Computed values

F-covered Ru(0001) (1.0 F atoms per nm² on the terrace), etch step *RuF + *F → RuF2(g) (the Ru is an adatom, and takes F from the terrace), 1.01 nm² slab cell | rev-vdW-DF2//r²SCAN+rVV10 (remark: not checked against measurements; the open-shell product is less sure) | net reaction energy after product desorption 4.57 eV | reaction energy of the product desorption step 4.20 eV
gaseous RhOF, name: fluorooxorhodium | binary-encounter-Bethe (BEB) theory on Hartree-Fock orbitals with an ωB97M-V threshold (remark: not checked against measurements; Hartree-Fock's electronic state may differ from DFT's) | maximum total electron-impact ionization cross section 7.05 Å² | electron impact energy at maximum σ_ion 100 eV
Ru at the symmetric Σ11 (113)[1-10] tilt GB in face-centered cubic Rh, Rh-site substitution, solute areal density 1.19 nm⁻² | PBEsol + Landauer transport (remark: the same calculation in r2SCAN missed its lab check on pure metals' clean boundaries; the solute hardly binds there; the solute's site lies off the boundary plane; may not be converged) | additional specific resistance due to the solute 0.013 fΩ m² | specific resistance (resistance × area) 0.214 fΩ m² | mean reflection coefficient for electrons 33.5 % | G/A (Landauer) 1.561 ×10¹⁵ S/m²
ZrO2:Ge (6.25 cat%) in the monoclinic P21/c phase, Zr30Ge2O64 SQS supercell, one configuration, matched to the polar phase's (001) plane at -2% biaxial strain, own lowest-energy orientation | DFT (LDA) (remark: not checked against measurements) | smallest pseudocubic lattice constant 4.898 Å | middle pseudocubic lattice parameter 5.123 Å | long-axis lattice parameter of the pseudocubic cell 5.317 Å